Simulation summary

Formula, Symmetry, Case, Theory, Remark, Electron affinity at the semilocal level [eV], Ionisation energy I at the semilocal level [eV]
K2U3Te4O18(100) slab, P-1, -, r2SCAN+rVV10, -, 4.50, 6.70
Zn2PN3, Cmc21, (100) surface, r2SCAN+rVV10, -, 2.28, 5.42
K2SrSnSe4(110) slab, I-42m, -, r2SCAN+rVV10, about 2.3 eV more on a face of like energy, 1.61, 3.96
CdInPS, R3m, (01-18) surface, r2SCAN+rVV10, -, 4.55, 5.69
Li2PbGeS4, I-42m, (101) surface, r2SCAN+rVV10, -, 2.97, 5.53
CsAlO2, Fd-3m, (111) surface, r2SCAN+rVV10, -, -0.78, 4.61
cesium hexafluoroarsenate (CsAsF6), R-3, (11-20) surface plane, r2SCAN+rVV10, -, 3.10, 9.88
Pb2Tb2O7(110) slab, Fd-3m, -, r2SCAN+rVV10, 4f levels left out, 4.63, 6.12